CeIn$_{2}$ (space group Cmmm) was studied in r²SCAN, where its DOS within ~0.4 eV of E$_{F}$ equals 1.281 states/eV per atom and its largest local spin magnetic moment μ$_{spin}$ equals 1.055 μ_B.
ZrIr$_{2}$Pd (space group P4/mmm) was studied in RPA@r²SCAN, where its ΔE$_{f}$ equals -0.73 eV atom⁻¹.
C$_{3}$H$_{9}$ClPb (space group P2$_{1}$/m) was studied in LDA (remark: doubtful: it includes the strain energy of another functional's geometry), where its ΔE$_{f}$ equals -0.26 eV atom⁻¹.
Zn2Hg2SeTe3 (space group Cm) was studied in HLE16, where its conduction-band effective mass equals 0.06 mₑ.
Within SCAN+rVV10, tin (Sn) (space group Cmcm) is found to have a DOS within ~0.4 eV of E$_{F}$ of 0.099 states/eV per atom.
Zn$_{2}$Sn$_{2}$Se$_{3}$Te (space group P4mm) was studied in PBEsol, where its ΔE$_{f}$ equals -0.32 eV atom⁻¹.
gamma''-NbNi$_{3}$ (space group I4/mmm) was studied in PBEsol, where its DOS within ~0.2 eV of E$_{F}$ equals 0.413 states/eV per atom and its avg. Fermi velocity v$_{F}$ equals 4.066 10⁵ m/s.
HfMn$_{2}$P$_{2}$ (space group I4/mmm) was studied in HSEsol, where its computed band gap equals 0.00 eV.
Y$_{6}$Ga$_{2}$O (space group Fm-3m) was studied in PBEsol, where its computed band gap equals 0.00 eV.
Within r²SCAN+rVV10, SrCo$_{3}$O$_{4}$ (space group Cmmm) is found to have a DOS within ~0.2 eV of E$_{F}$ of 0.229 states/eV per atom, an electron spin polarization in an energy window around E$_{F}$ of -36.84 % and a largest local spin magnetic moment μ$_{spin}$ of 2.395 μ_B.
Nb$_{2}$Cu (space group P6$_{3}$/mmc) (20 GPa) was studied in HSE06, where its computed band gap equals 0.00 eV.
Within SevenNet-l3i5 (machine-learned potential), Pb$_{4}$CGe$_{3}$ (space group P3m1) (remark: doubtful: it relaxed to a cell whose proportions differ from the given one's by over 8%) is found to have an elastic constant C$_{44}$ of 5.45 GPa, a Hill-averaged Poisson ratio of 0.409, a longitudinal sound speed in the polycrystalline material of 2.645 km s⁻¹, a v$_{t}$ (polycrystal) of 1.036 km s⁻¹ and a Debye temperature Θ$_{D}$ from the average sound velocity of 114.2 K.